Simulation summary

(11$\bar{2}$0)-oriented BiIn$_2$NiPd surface [P3m1], 8.9 Å slab by r2SCAN meta-GGA => WF 4.32 eV
NiCu2 [P-3m1], (0001) surface, 18.4 Å film by r2SCAN+rVV10 => WF 5.02 eV
(110)-oriented Ni$_3$Sr$_2$ surface [Cmce], 6.7 Å slab by HSE06 hybrid DFT => WF 2.68 eV
(11$\bar{2}$0)-oriented PbYbLi surface [P$\bar{6}$m2], 9.7 Å slab by SOGGA => WF 3.52 eV
Mo$_5$S$_7$SeTe$_2$, I$_{\mathrm{Te}}$ defect (site 2 of 2) in a sheet, with 25% iodine by HSE06 hybrid DFT (remark: doubtful) => WF 4.40 eV
(110)-oriented LaMg$_4$Ca$_3$ surface [P4/mmm], 13.8 Å slab by HSE06 hybrid DFT => WF 3.10 eV
Ni$_4$SrP$_2$, film, in (001) orientation,, approximately 9 Å thick, indexed in the ordered unit cell, with Zr on the outermost Sr sites by HSE06 hybrid DFT => WF 4.57 eV
Y3NiGa3Si2 [P-62m], (10-10) surface, 11.8 Å film by r2SCAN+rVV10 => WF 3.17 eV
(100)-oriented Nb$_3$TiC$_2$N$_2$ surface [I4/mmm], 6.6 Å slab by optB88-vdW => WF 3.32 eV
(110)-oriented Ga$_2$Ta$_3$Zr surface [Fmm2], 8.9 Å slab by DFT (PBEsol) => WF 4.08 eV
(11$\bar{2}$0)-oriented MoGeO$_2$ surface [R$\bar{3}$m], 4.2 Å slab by HSE06 hybrid DFT => WF 3.90 eV
(11$\bar{2}$0)-oriented NbTiZr$_2$N$_4$ surface [P$\bar{6}$m2], 7.6 Å slab by DFT (PBEsol) => WF 3.80 eV
(100)-oriented RhLaGe surface [I4$_1$md], 8.7 Å slab by HSE06 hybrid DFT => WF 3.16 eV
(0001)-oriented Nb$_3$Ta$_4$ surface [R$\bar{3}$m], 19.8 Å slab by r2SCAN+SOC => WF 3.99 eV
(001)-oriented InCu$_2$ surface [Cmcm], 6.4 Å slab by BEEF-vdW => WF 4.50 eV
(110)-oriented CuNi$_2$Co surface [P4/mmm], 3.5 Å slab by r2SCAN meta-GGA => WF 4.80 eV
(101)-oriented Ga$_3$Nb$_5$ surface [I4/mcm], 4.5 Å slab by HSE06 hybrid DFT => WF 4.12 eV
(001)-oriented AgCa$_2$N surface [Cmcm], 7.3 Å slab by HSE12+SOC => WF 2.47 eV
Cs2TcBr6, (110) film, about 11 Å thick (on the ordered crystal's own axes) by HSE06 hybrid DFT (remark: doubtful: the run may have ended in a false, metastable or unconverged electronic or spin state) => WF 5.76 eV
(101)-oriented ZnMg$_4$Sr$_5$ surface [P4/mmm], 4.0 Å slab by DFT (PBEsol) => WF 2.89 eV
(11$\bar{2}$0)-oriented NiAs-type IrSb surface, 10.0 Å slab by HSE06 hybrid DFT => WF 5.09 eV
SrCaInN [Cmcm], (001) surface, 14.8 Å film by r2SCAN+SOC => WF 3.17 eV
(100)-oriented TaTiSb surface [I4/mmm], 8.0 Å slab by HSE06 hybrid DFT => WF 4.21 eV
titanium(IV) selenide [R$\bar{3}$m], freestanding sheet, 3L by r2SCAN meta-GGA (remark: doubtful) => WF 5.45 eV